ordered BaTe0.5Se2.5(001) slab (Cm, #8), top layer BaSe2, then Te, from the bulk band edges / r2SCAN+rVV10 / ionization potential 4.50 eV
Ni4GeSi3 (P21/m), dilute As solute / DFT-r2SCAN (remark: it replaces Ge; with a chemical potential of 0.0 eV for the replaced atom) / heat of solution from its element 0.19 eV
Sr2PO3N(101) slab (Pnma, #62), top layer 2 O, then Sr, from the bulk band edges / DFT-HSE06 / electron affinity -0.14 eV
BiGa2S4 (P4/nnc, #126), fluorine substituting for sulfur / r2SCAN with HSE06 band edges (remark: further charges may be stable) / transition level above valence band (+1/-1) 2.13 eV / transition level below conduction band (+1/-1) 1.17 eV
Sc2TeSe2 (Immm, #71), scandium self-interstitial, growth conditions most conducive to defect formation / r2SCAN+rVV10 with HSE06 band edges (remark: further charges may be stable) / formation energy with Fermi level in mid gap -0.25 eV
MnIr6Al5 (Cmmm), (001) surface, ending in half a plane of MnAl2 over 3 Ir / DFT-r2SCAN / outer atoms move out from slab middle (Mn) 0.00 Å / outer atoms move out from slab middle (Al) -0.24 Å
U2Mo3Si4(001) slab (P21/c, #14), top layer U, then 2 Si / DFT-r2SCAN / work function 3.26 eV
β-gallium oxide (C2/m, #12), zirconium substituting for gallium paired with the hydrogen interstitial / DFT-r2SCAN / binding energy (positive if they attract) (Zr_Ga(+1) + H_i(+1) → Zr_Ga–H_i(+2)) -0.43 eV
TaMn2B4(001) slab (Immm, #71), top layer Mn, then B / DFT-r2SCAN / tensile surface stress averaged over directions -0.7 N/m
akimotoite (magnesium metasilicate), oxygen self-interstitial / r2SCAN with HSE06 band edges (remark: further charges may be stable) / zero phonon line (hole capture at charge -2) 4.54 eV / relaxation energy (hole capture at charge -2) 1.82 eV / mean phonon energy (hole capture at charge -2) 65 meV / lower bound on the Huang Rhys factor (hole capture at charge -2) 28.2 / classical barrier to nonradiative capture (hole capture at charge -2) 1.02 eV / emission peak if radiative (hole capture at charge -2) 2.72 eV
IrV3O9 (C2/c, #15), fluorine substituting for oxygen, on the 8f position with (x, y, z) = (0.1, 0.39, 0.91) / r2SCAN with HSE06 band edges (remark: further charges may be stable) / emission width at 300 K (electron capture at charge +1) 0.29 eV
rutile germanium dioxide (P42/mnm, #136), nitrogen substituting for oxygen paired with an oxygen vacancy / DFT-HSE06 / transition level above valence band (+2/+1) 1.25 eV / transition level below conduction band (+2/+1) 2.49 eV / transition level above valence band (+1/-1) 3.15 eV / transition level below conduction band (+1/-1) 0.59 eV
germanium nitride(0001) slab (P31c, #159), top layer 3 N, then 3 Ge, from the bulk band edges / DFT-r2SCAN / ionization potential 6.78 eV
Rb2TbYO4 (P-3m1, #164), yttrium vacancy / r2SCAN with HSE06 band edges / zero phonon line (electron capture at charge -2) 2.85 eV / relaxation energy (electron capture at charge -2) 0.85 eV / mean phonon energy (electron capture at charge -2) 41 meV / lower bound on the Huang Rhys factor (electron capture at charge -2) 20.8 / classical barrier to nonradiative capture (electron capture at charge -2) 1.17 eV / emission peak if radiative (electron capture at charge -2) 2.00 eV
fcc gold, interstitial oxygen (O_i) diffusion / DFT-r2SCAN / migration barrier (in all three dimensions) 0.55 eV
NaN3 (R-3m), (10-14) surface, ending in N over NaN, from the bulk band edges / DFT-HSE06 / ionization potential 6.36 eV